DFT results

| Compound | Space group | Theory | Result |
|---|---|---|---|
| ZrNb2Pd9 | I4/mmm | r2SCAN | N(EF) 0.36 per eV per atom |
| Ca12Bi4N3S | Im-3m | r²SCAN+rVV10 | volume-normalized absorption cross section of a small nanosphere in water (400–700 nm) 6.2 μm²/μm³; volume-normalized absorption cross section of a small nanosphere in water (700–1350 nm) 3.0 μm²/μm³ |
| FeCo2RhN | P4/mmm | r2SCAN | absorptive part ε2 of the interband dielectric function averaged from 800 to 2500 nm 33 |
| K2SmP2S7 | C2 | r²SCAN+rVV10 | average Bader volume of K 21.6 Å^3; average Bader volume of Sm 17.8 Å^3; average Bader volume of P 10.2 Å^3; average Bader volume of S 31.3 Å^3 |
| BaAgPuO5 | C2/c | r2SCAN | electron band mass 5.30 m₀ |
| BiSb3Te3S3 | Cm | r²SCAN+rVV10 | V/N 29.8 A^3/atom |
| Ba4Mn2PtO10 | Cmce | HSE06 | largest sphere-integrated Mn moment magnitude 2.50 μ_B |
| Co2NiPtAl4 | R-3m | r2SCAN | reflectance trough wavelength 660 nm; reflectance at the local minimum of the reflection spectrum 36 % |
| V4InC2S | P-6m2 | r2SCAN | imaginary part of the interband dielectric function at 3 eV 14; imaginary part of the interband dielectric function at 5 eV 13 |
| PbTcO4F | C2/m | r²SCAN+rVV10 | computed E_gap 2.57 eV |
| Sc3RhGa3Ge2 | P-62m | r2SCAN | Sc 3d partial density of states at the Fermi level per eV per Sc atom 0.49; Rh 4d partial density of states at the Fermi level per eV per Rh atom 0.19; Ga 4s partial density of states at the Fermi level per eV per Ga atom 0.009; Ga 4p partial density of states at the Fermi level per eV per Ga atom 0.12; Ge 4s partial density of states at the Fermi level per eV per Ge atom 0.011; Ge 4p partial density of states at the Fermi level per eV per Ge atom 0.058 |
| Ca2Ag3InAl4 | P-4m2 | r2SCAN | CIELAB lightness L* 80; a* value -1; CIE 1976 b* coordinate 7; C* 7 |